CuAlTeS (Cc, No. 9), at 600 kelvin / r2SCAN / lattice thermal conductivity within one 100 nm grain (a): 1.7 W/(m K) / lattice thermal conductivity within one 100 nm grain (b): 1.6 W/(m K) / lattice thermal conductivity within one 100 nm grain (c): 1.9 W/(m K)
BaNiP2O7 (P-1, No. 2), at 600 kelvin / r²SCAN+U / lattice thermal conductivity (a): 1.9 W/(m K) / lattice thermal conductivity (b): 0.89 W/(m K) / lattice thermal conductivity (c): 1.2 W/(m K)
NaBa2IO6 (Fm-3m, No. 225), negative charge carriers (e⁻) / HSE06 with spin–orbit coupling / highest power factor over relaxation time (300 K): 2.9 ×10¹⁰ W/(m K² s) / highest power factor over relaxation time (600 K): 7.8 ×10¹⁰ W/(m K² s) / highest power factor over relaxation time (900 K): 14 ×10¹⁰ W/(m K² s)
Sm2SiO4Te (Pbcm, No. 57), at 600 kelvin / r2SCAN / median free path (heat carriers): 6.1 nm / median speed (heat carriers): 2.0 km/s / median lifetime (heat carriers): 3.3 ps
Zr2AlC (R-3m, No. 166) / r2SCAN / plasma energy: 4.0 eV / root mean square Fermi speed: 0.61 ×10⁶ m/s / states of both spins at Fermi level: 0.29 per eV per atom / electron phonon coupling lambda: 0.37 / transport electron phonon coupling: 0.38 / phonon energy below which half of the transport coupling lies: 16 meV
Li2BeH4 (P21/c, No. 14) / r2SCAN / highest phonon frequency: 1818 cm-1 / highest longitudinal phonon frequency at gamma: 1818 cm-1 / mean phonon frequency: 773 cm-1 / Debye temperature of the mean phonon frequency: 1484 K / widest phonon gap: 477 cm-1 / zero point energy: 143.8 meV/atom
Pb3O4 (Pbam, No. 55) / r²SCAN with spin–orbit coupling / undoped conductivity over relaxation time (600 K): 1.4e-05 ×10¹⁸ per Ω m s / undoped conductivity over relaxation time (900 K): 0.0017 ×10¹⁸ per Ω m s
Sc2Te3 (Fddd, No. 70), at 300 kelvin / r²SCAN+rVV10 / lattice thermal conductivity: 3.5 W/(m K) / isotopically pure lattice thermal conductivity: 3.5 W/(m K) / lattice thermal conductivity in 100 nm grains: 2.0 W/(m K) / lattice thermal diffusivity: 2.6 mm²/s / isochoric heat capacity: 1.34 MJ/(m³ K) / heat capacity weighted anharmonic linewidth percent of frequency: 1.6
Al2GeSe (I-42d, No. 122) / r2SCAN / static dielectric constant: 12
BaSrAl4O8 (Imm2, No. 44), at 300 kelvin / r2SCAN / median free path (heat carriers): 17 nm / median speed (heat carriers): 2.7 km/s / median lifetime (heat carriers): 7.2 ps
Ca3ZnGe5O14 (P321, No. 150), valence-band holes / HSE06 with spin–orbit coupling (remark: The holes are so heavy that they may hop rather than move in bands, which the calculation assumes) / Seebeck coefficient at 600 K (doping 1e+18 per cm³): 805 μV/K / Seebeck coefficient at 600 K (doping 1e+19 per cm³): 606 μV/K / Seebeck coefficient at 600 K (doping 1e+20 per cm³): 408 μV/K / Seebeck coefficient at 600 K (doping 1e+21 per cm³): 204 μV/K
Ba2MgBi2 (Cmc21, No. 36) / r²SCAN and r²SCAN+rVV10 / static dielectric constant: 16